First-principles data

LiNi₃O₄ (C2/m, No. 12), start: HSE06
functional: DFT (HSE06)
band gap of the HSE06 run from which G0W0 starts: 1.59 eV